DFT results

Calculations on a film with its surfaces parallel to the (0001) planes of Cu3Sn (thickness ~8 Å, Rh replacing the outermost Sn atoms) with PBEsol yield a computed band gap of 0.00 eV.

Calculations on the ordered Ga0.5Al0.5(1 0 0) surface in No. 39 (d_slab = 4.6 Å) with r²SCAN+D3(BJ) yield a density of states within about 0.2 eV of the Fermi level of 0.460 states/eV per atom.

Calculations on Sn substituting for Ge (site 1 of 2) in R8 Ge in R-3 (12.5% Sn) with GFN1-xTB (tight binding) (remark: doubtful: the cells may differ in a second way, such as a distortion that only some of them made, so their differences needn't come from the stated change) yield a density of states within about 0.4 eV of the Fermi level of 0.312 states/eV per atom.

Calculations on the CsTlClBr(1 1 0) surface in No. 99 (d_slab = 3.4 Å) with PBE yield an electron affinity of 2.01 eV.

Calculations on the MgAl(10-10) surface in No. 166 (d_slab = 3.5 Å) with LDA yield a work function of 3.50 eV.

Calculations on the point defect Zr_Sc in half-Heusler ScPtSb in No. 216 (1/16 substitution) with PET-OMAD-S (machine-learned potential) yield a substitution energy of 0.57 eV.

Calculations on the CdHg4ZnSe6(0 1 0) surface in No. 8 (d_slab = 6.4 Å) with PBEsol yield an electron affinity of 4.46 eV.

With PBE, we obtain for Cs2Au2I5Cl in No. 107 a volume of 43.2 Å³/atom.

Calculations on InGaPAs in No. 160 with PET-OMat-S+D3(BJ) (machine-learned potential) yield a volume of 24.3 Å³/atom.

Calculations on the point defect V_Zr× in ZrTi2N3 in No. 139 (30-atom simulation cell, with respect to the elemental phases) with PBEsol yield a formation energy of 3.67 eV.

With SevenNet-0+D3(BJ) (machine-learned potential), we obtain for the point defect V_Hf× (next to 6 Se) in ordered HfSe1.5Te0.5 in No. 11 (24-atom simulation cell, with respect to the elemental phases) a formation energy of 5.59 eV.

With HSE06@PBE, we obtain for the M'-YTaO4(0 1 0) surface (d_slab = 10.8 Å) an ionization potential of 8.84 eV.